formula  system  method  remark  reverse activation energy relative to the separately adsorbed products [eV]
elementary step H2O* + I* ⟶ HI* + OH* on I-precovered Mo(321) at 6.3 I per nm²  in-plane cell area 1.11 nm²  rev-vdW-DF2  this method missed its lab check on clean surfaces' barriers; an adsorbed state may be short-lived  0.77
splitting of surface-bound SiHCl3 into adsorbed SiHCl2 and one chlorine adatom on the silicon-terminated (112) face of tetragonal WSi2 precovered with 6.4 bromine atoms per square nanometer  in-plane cell area 1.24 nm²  rev-vdW-DF2  this method missed its lab check on clean surfaces' barriers; the surface itself rearranges; the layer rearranges into a higher form than its reference, and a lower one may exist; the layer has a lower arrangement that the search missed; the barrier may be too high, as the path starts above the reactants' lowest state  1.68
the reaction HCOOH* → CHOH* + O* on Ru(10-15) precovered with 8.9 O per nm²  1.35 nm² cell  optB88-vdW//rev-vdW-DF2  the same calculation in rev-vdW-DF2 missed its lab check on clean surfaces' barriers; the layer rearranges into a higher form than its reference, and a lower one may exist; the barrier may be too high, as the path starts above the reactants' lowest state; the search may have missed a lower arrangement of the layer  0.67